With HSE06 with spin-orbit coupling, we obtain for hafnium selenide (HfSe<sub>5</sub>) (Cmcm) a SOC-included electronic gap at the HSE06 level of 0.15 eV. Calculations on bismuth tin telluride (Bi<sub>2</sub>Sn<sub>3</sub>Te<sub>6</sub>) (R-3m) with HSE06 with spin-orbit coupling yield a SOC-included electronic gap at the HSE06 level of 0.00 eV and a signed inversion gap at the HSE06 level (positive if normal, negative if inverted) of 0.01 eV. With HSE06 with spin-orbit coupling, we obtain for zirconium tantalum nitride (ZrTaN<sub>3</sub>) (Pnma) a SOC-included electronic gap at the HSE06 level of 0.49 eV and a signed inversion gap at the HSE06 level (positive if normal, negative if inverted) of 1.79 eV. Calculations on Sb2Te2S (R-3m) with HSE06 with spin-orbit coupling yield a SOC-included electronic gap at the HSE06 level of 0.14 eV and a signed inversion gap at the HSE06 level (positive if normal, negative if inverted) of 0.14 eV.